Computed values

* Ti in P6_3/mmc, no. 194, V(Ti) migration, matrix self-diffusion: optB86b-vdW on r²SCAN geometries intrinsic diffusion activation energy (equilibrium vacancies) 2.73 eV
* densified amorphous SiO2 network, reaction Si-O + HF → Si-F + H-O of one molecule with one Si-O bond, at the TS for cleavage of one typical Si–O bond (length 1.63 Å, Si–O–Si angle 148°, Si center bound to 4 O, departing O to 2 Si): r²SCAN+rVV10 (remark: the glass is a bond-switching model) wavenumber of the imaginary mode with the remaining glass immobilised 203 1/cm, leaving-group distance d(Si–O_lg) at the attacked Si 1.79 Å, distance between the attacked Si and the F of the molecule 1.99 Å, d(F_molecule–H_transferred) 1.21 Å, distance between the leaving-group oxygen and the transferring hydrogen 1.15 Å
* CoSi2 in Fm-3m, fluorite-type structure, in tension along [210], other stresses relaxed: PBEsol (remark: not checked against measurements; in r2SCAN an instability sets in before the peak) engineering strain corresponding to the ideal tensile strength 32.5 %
* adsorbed AlF(CH3CH(CH2)CH3)3 on the aluminum-terminated (110) surface of Al3Ti: rev-vdW-DF2 Bader charge on the adsorbate (net) -1.03 e, ΔΦ (after minus before adsorption) at one adsorbate per 1.87 nm² 0.17 eV, upper end of the adsorbate's harmonic vibrational spectrum 3002 1/cm